First-principles data

## Pd6AuAl in P4/mmm
r2SCAN results
mean ε2 over 800–2500 nm (interband only, no Drude term): 37

## Sn3As4 in C2/m
r2SCAN+rVV10 results
mean ε2 over 800–2500 nm (interband only, no Drude term): 24

## VCr3 in Cmcm
r2SCAN results
mean ε2 over 800–2500 nm (interband only, no Drude term): 13

## HfNbPt4 in C2/m
r2SCAN results
mean ε2 over 800–2500 nm (interband only, no Drude term): 15

## Pd2GeSi in P21/m
r2SCAN results
mean ε2 over 800–2500 nm (interband only, no Drude term): 24

## Rh2NbGa in I4/mmm
r2SCAN results
mean ε2 over 800–2500 nm (interband only, no Drude term): 30

## ThNi2B2C in I4/mmm
r2SCAN results
mean ε2 over 800–2500 nm (interband only, no Drude term): 12

## TiFeGa2 in P4/mmm
r2SCAN results
mean ε2 over 800–2500 nm (interband only, no Drude term): 41

## RhPd2In4 in I4/mmm
r2SCAN results
mean ε2 over 800–2500 nm (interband only, no Drude term): 16

## Pd3PtCu4 in P4/mmm
r2SCAN results
mean ε2 over 800–2500 nm (interband only, no Drude term): 29

## LaScAu2Ga2 in P-3m1
r2SCAN results
mean ε2 over 800–2500 nm (interband only, no Drude term): 26

## BaScBi in I4/mmm
r2SCAN+rVV10 results
mean ε2 over 800–2500 nm (interband only, no Drude term): 11